DFT results

| crystal | space group | theory | bulk elastic modulus [GPa] | experiment |
|---|---|---|---|---|
| Sr2W2O7 | C2/c | r²SCAN+U | 156 | - |
| hexagonal Ba3Pd2S | #194 | r²SCAN | 35 | - |
| orthorhombic Pd8Zn9 | #71 | r²SCAN | 157 | - |
| monoclinic Li14Mg4Cd2ZnSi7Te28 | #8 | r²SCAN | 28 | - |
| IrBe | Pm-3m | r²SCAN | 271 | - |
| tetragonal ZnS | #136 | r²SCAN | 71 | ZnS (zincblende, F-43m): bulk modulus 77 GPa |
| Ti5HgB8 | Pmmm | r²SCAN | 208 | - |
| trigonal Cu6In5AlO12 | #162 | r²SCAN+U | 145 | - |
| full-Heusler Fe2TiGe | #225 | GGA-PBEsol | 235 | - |
| orthorhombic CsInBiSb3 | #62 | r²SCAN+rVV10 | 23 | - |
| rhombohedral Rh3VO6 | #146 | r²SCAN+U | 244 | - |
| NaNiF5 | P212121 | r²SCAN | 37 | - |
| AgCd2AlS4 | I-42m | r²SCAN | 64 | - |
| hexagonal Rb2Cu2SeS | #187 | r²SCAN+rVV10 | 44 | - |
| rutile-type TaO2 | - | r²SCAN | 274 | - |
| tetragonal Nb2MoSe | #129 | r²SCAN | 76 | - |